Ga3BP4 (R3m) by GFN1-xTB (tight binding) -> bulk modulus 83 GPa
Ge1 Ta1 Ti1 (I4/mmm, #139) by GGA-PBEsol -> bulk modulus 158 GPa
Al1 Lu1 O8 Ta2 (Imm2, #44) by GGA-PBEsol -> bulk modulus 210 GPa
Al1 In3 La3 Mg2 Y3 (Imm2, #44) by GGA-PBEsol -> bulk modulus 54 GPa
Ba1 Ca1 N2 Pt2 (P-4m2, #115) by PET-MAD-S 1.6 (machine-learned potential) -> bulk modulus 107 GPa
Al1 Au1 Ti1 (P-6m2, #187) by GGA-PBEsol -> bulk modulus 142 GPa
Li2 S4 Sc1 Y1 (P2/m, #10) by PET-OMat-S (machine-learned potential) -> bulk modulus 51 GPa
Al1 Ni2 Sr1 (R-3m, #166) by GGA-PBEsol -> bulk modulus 70 GPa
Au4Sn3GeAs4 (P1) by GGA-PBEsol -> bulk modulus 60 GPa
Ag2 S4 Si1 Zn1 (I-42m, #121) by vdW-DF2 -> bulk modulus 51 GPa
CrAu3 (Pm-3m) by vdW-DF2 -> bulk modulus 90 GPa
Ba1 Br2 O4 (Ccce, #68) by rVV10 -> bulk modulus 29 GPa
InAlB2N4 (Pmm2) by GGA-PBEsol -> bulk modulus 240 GPa
Ag2 I4 S1 (I4/m, #87) by GGA-PBEsol -> bulk modulus 13 GPa
InBPAs (Pmm2) by PET-MAD-S 1.6 (machine-learned potential) -> bulk modulus 90 GPa
Bi1 La1 Rb2 S3 Te1 (Pm, #6) by PET-OMAD-S (machine-learned potential) -> bulk modulus 30 GPa
Ag2 Hg1 S1 Se3 Sn1 (Cm, #8) by PET-OMAD-S (machine-learned potential) -> bulk modulus 52 GPa
Cu2 Mn1 Se4 Si1 (I-42m, #121) by PET-OMat-S+D3(BJ) (machine-learned potential) -> bulk modulus 72 GPa
Mo1 Nb6 Zn1 (I4/mmm, #139) by GGA-PBEsol -> bulk modulus 186 GPa
Al1 Cu1 In4 Se8 (P-42m, #111) by GGA-PBEsol -> bulk modulus 33 GPa
LiRhTe2 (P-3m1) by GGA-PBEsol -> bulk modulus 55 GPa
Au2 Mg1 Si2 Ti1 (P-6m2, #187) by MACE-MPA-0 (machine-learned potential) -> bulk modulus 100 GPa
ordered Sn$_{0.25}$Ge$_{0.75}$Se (Pm, #6) by rVV10 -> bulk modulus 29 GPa
Cd1 In1 La1 Y1 (F-43m, #216) by HSE -> bulk modulus 54 GPa